DFT results

With PBEsol, we obtain for the band of the Si-Cl stretch of Cl bonded to Si (mixed with the motion of the slab's own bonds; one mode per cell) at the reacting site before the step Cl* + H* → HCl(g) (at the two atoms of one dimer (Si-Cl and Si-H)) on otherwise clean Si(001)-2×1 (2.4 nm² cell) (remark: not checked against measurements) an IR intensity per cell with the field normal to the surface of 21 km/mol. With PBEsol, we obtain for the band of the symmetric C-H stretch of CH3 bonded to N (2 modes per cell) at the reacting site after the step N-H* + Hf(NEtMe)4 → N-Hf(NEtMe)3* + HNEtMe on α-cristobalite SiO2(101) with 4.9 NH2 per nm² (1.6 nm² cell) (remark: not checked against measurements; one of several forms of this termination; the product may have lower forms) an IR intensity per cell with the field normal to the surface of 100 km/mol.